Calculated properties

According to r²SCAN, Sr₂Ni₃PtGe₄ (P4̄m2) (remark: metallic, and in good metals electrons carry most of the heat) has a Pugh's ductility index (B/G) of 2.35, a longitudinal elastic wave velocity (vl) of 4.39 km/s, a transverse speed of sound of 2.29 km/s, an average speed of sound of 2.56 km/s, a TD of 292 K and a minimum phonon thermal conductivity of 0.73 W/(m K).
At the r²SCAN level, Cu₄Au₃Al₂ (P1̄) shows a Cu 3d electron count per atom (filled states) of 9.8, a copper 3d band centre (filled states only, Fermi level at zero) of -3.02 eV, an Au 5d electron count per atom (filled states) of 9.7, a gold 5d band centre (filled states only, Fermi level at zero) of -5.50 eV, an Al 3p electron count per atom (filled states) of 2.7 and an aluminum 3p band centre (filled states only, Fermi level at zero) of -4.40 eV.